First-principles data

W substituting for Ta in TaNbSi3C5 (space group P3m1) (1 in 4) was studied in HISS, where its electronic DOS in a window of about ±0.4 eV centered on the Fermi energy equals 0.217 states/eV per atom. TiTa2V3C3 (space group P3m1) was studied in DFT (r2SCAN), where its electronic DOS in a window of about ±0.4 eV centered on the Fermi energy equals 0.552 states/eV per atom. Ba3CaIr2O9 (space group P-3m1) was studied in hybrid DFT (HSE06) (remark: doubtful: the run may have ended in a false, metastable or unconverged electronic or spin state), where its electronic DOS in a window of about ±0.4 eV centered on the Fermi energy equals 0.139 states/eV per atom. A neutral Au vacancy (site 1 of 4) in Pd3Au8 (space group C2/m) (33-atom cell) was studied in HSEsol, where its electronic DOS in a window of about ±0.4 eV centered on the Fermi energy equals 0.231 states/eV per atom. Within DFT-PBEsol, neutral Li at an interstitial site in PbFCl-type europium(III) oxychloride (24-atom cell) is found to have an electronic DOS in a window of about ±0.4 eV centered on the Fermi energy of 1.773 states/eV per atom, an electron spin polarization in an energy window around EF of 100 %, a net spin magnetisation per cell of 49 Bohr magnetons and a maximum local spin moment of 6.130 Bohr magnetons. A F-on-N substitution in ZrWN (space group P4/nmm) (1 in 8) was studied in hybrid DFT (HSE06), where its electronic DOS in a window of about ±0.4 eV centered on the Fermi energy equals 0.631 states/eV per atom. Within hybrid DFT (HSE06), ScCo2 (space group P63/mmc) is found to have an electronic DOS in a window of about ±0.4 eV centered on the Fermi energy of 0.352 states/eV per atom, an electron spin polarization in an energy window around EF of 18.73 % and a maximum local spin moment of 1.896 Bohr magnetons. A neutral Ca-on-La antisite in CaLa2CoO6 (space group R-3) (30-atom cell) was studied in DFT-PBEsol, where its electronic DOS in a window of about ±0.4 eV centered on the Fermi energy equals 0.398 states/eV per atom, its electron spin polarization in an energy window around EF equals -92.57 %, its net spin magnetisation per cell equals 4 Bohr magnetons and its maximum local spin moment equals 1.054 Bohr magnetons. WFeIr6 (space group P4/mmm) was studied in hybrid DFT (HSE06), where its electronic DOS in a window of about ±0.4 eV centered on the Fermi energy equals 0.418 states/eV per atom and its maximum local spin moment equals 3.732 Bohr magnetons. A neutral Sc antisite on the Al site in LaScAl2 (space group Fm-3m) (32-atom cell) was studied in DFT (r2SCAN), where its electronic DOS in a window of about ±0.4 eV centered on the Fermi energy equals 0.559 states/eV per atom. Within hybrid DFT (HSE06), a neutral vacancy on the Sr sublattice in SrCa2YPt (space group P4/mmm) (30-atom cell) is found to have an electronic DOS in a window of about ±0.4 eV centered on the Fermi energy of 0.643 states/eV per atom. A neutral vacancy on the Sc sublattice (14-fold site) in Sc4Zn3Al (space group R-3m) (32-atom cell) was studied in r2SCAN+D3(BJ), where its electronic DOS in a window of about ±0.4 eV centered on the Fermi energy equals 0.686 states/eV per atom. Within DFT-PBEsol, TaIrAl (space group P-62m) is found to have an electronic DOS in a window of about ±0.4 eV centered on the Fermi energy of 0.423 states/eV per atom. Ni2AlSi3 (space group C2221) was studied in hybrid DFT (HSE06), where its electronic DOS in a window of about ±0.4 eV centered on the Fermi energy equals 0.153 states/eV per atom. Within HSEsol, Nb3Se4 (space group P63/m) is found to have an electronic DOS in a window of about ±0.4 eV centered on the Fermi energy of 0.300 states/eV per atom. A B-on-N substitution in Hf3Zr3C4N2 (space group P-3m1) (1 in 6) was studied in vdW-DF3-opt2, where its electronic DOS in a window of about ±0.4 eV centered on the Fermi energy equals 0.183 states/eV per atom. ScCrO4 (space group I41/amd) was studied in PBEsol+U, where its electronic DOS in a window of about ±0.4 eV centered on the Fermi energy equals 0.121 states/eV per atom, its electron spin polarization in an energy window around EF equals 99.96 % and its maximum local spin moment equals 1.046 Bohr magnetons. Within DFT-PBEsol, a Sb-on-Sn substitution (site 3 of 3) in SnSi3 (space group Pm) (1 in 6) is found to have an electronic DOS in a window of about ±0.4 eV centered on the Fermi energy of 0.203 states/eV per atom. A Ni-on-Ru substitution (site 4 of 4) in Ru2Co3 (space group P3m1) (8.33% Ni) was studied in DFT (r2SCAN), where its electronic DOS in a window of about ±0.4 eV centered on the Fermi energy equals 0.953 states/eV per atom, its electron spin polarization in an energy window around EF equals -29.78 %, its net spin magnetisation per cell equals 30.51 Bohr magnetons and its maximum local spin moment equals 1.926 Bohr magnetons. Ag7Al (space group Fm-3m) was studied in HISS (remark: doubtful), where its electronic DOS in a window of about ±0.4 eV centered on the Fermi energy equals 0.186 states/eV per atom. A neutral Al antisite on the Ti site in ScTiAl6 (space group P4/mmm) (64-atom cell) was studied in r2SCAN+D3(BJ)-ATM, where its electronic DOS in a window of about ±0.4 eV centered on the Fermi energy equals 0.382 states/eV per atom. A Ta-on-Sc substitution in ScAg3Al2 (space group P63/mmc) (1 in 6) was studied in mBEEF, where its electronic DOS in a window of about ±0.4 eV centered on the Fermi energy equals 0.385 states/eV per atom. W substituting for Nb in NbIr (space group P4/mmm) (6.25% W) was studied in hybrid DFT (HSE06), where its electronic DOS in a window of about ±0.4 eV centered on the Fermi energy equals 0.602 states/eV per atom. Within optB88-vdW, a Ni-on-Pd substitution in Mg5PdZn2 (space group Fmmm) (1 in 4) is found to have an electronic DOS in a window of about ±0.4 eV centered on the Fermi energy of 0.325 states/eV per atom.